Computed values

formula & symmetry & theory & Fermi-level density of states D(E_F) of the bulk crystal [states/(eV atom)] \\
\hline
Al3Ru2 & #139 & PBEsol on rescaled r2SCAN geometries & 0.255 \\